## bare TiN(100), ordered monolayer of the alkyne C8H6 (R-C≡CH → RCC* + ½ H2, R = phenyl), 4.48 molecules per nm², 2 per cell
rev-vdW-DF2 results
remark: not checked against measurements
energy change per molecule on reaction of the gas with the uncoated surface (negative if energy is released): -0.66 eV
ΔE<sub>rxn</sub> per unit area (vs uncoated surface + gas, negative if exothermic): -2.9 eV/nm²
work function of the bare surface: 3.18 eV

## gas-phase abstraction from RhH(CO)<sub>4</sub> by atomic oxygen to form Rh(CO)<sub>4</sub> and OH
ωB97M-V//ωB97X-D3(BJ) results
Eckart tunnelling correction κ for the highest-energy TS at 100 °C: 1
Eckart tunnelling correction κ for the highest-energy TS at 200 °C: 1
Eckart tunnelling correction κ for the highest-energy TS at 300 °C: 1
Eckart tunnelling correction κ for the highest-energy TS at 400 °C: 1

## amorphous In-Ga-Zn oxide (In:Ga:Zn = 2:1:3), Zn atom (bonded to 4 O and 1 H; to 5 O without the defect; 2.02 Å from the defect) at an O vacancy with one H 3.7 Å away (charge +1; as H on metal; the missing O was bonded to 3 In and 2 Zn; the metals nearest to the vacant site are Zn at 2.2 Å, In at 2.2 Å, In at 2.3 Å, In at 2.5 Å and Zn at 2.5 Å)
DFT-r2SCAN results
remark: such values missed their lab check; a learned potential made the glass
⁶⁷Zn quadrupolar coupling constant C_Q: -27.4 MHz
quadrupolar asymmetry parameter η<sub>Q</sub>: 0.33

## AlN, Pt-on-Al substitution (Pt<sub>Al</sub>), spin magnetic moments of 1 and 0 μB in charge states -2 and -3, respectively
HISS + one-dimensional multiphonon theory with HSE06 coupling results
remark: such values missed their lab check badly, and real capture can be far faster
electron capture cross section by direct multiphonon emission at room temperature for the defect in charge state -2: 8.7e-21 cm²